DFT results

At the DFT-r2SCAN level, an In atom (bonded to 5 O; 3.48 Å from the defect) at interstitial H (charge -1; as a hydroxyl; nearest metals Zn at 2.4 Å, Zn at 2.5 Å, In at 2.6 Å, Zn at 3.0 Å and Ga at 3.4 Å) in amorphous InGaZnO4 (remark: such values missed their lab check, which had only other elements; a learned potential made the glass; metals trap two of the electrons, and in HSE06 such forms are almost never as stable as charge +1) shows a C_Q(¹¹⁵In) of 205 MHz and a η (EFG) of 0.74.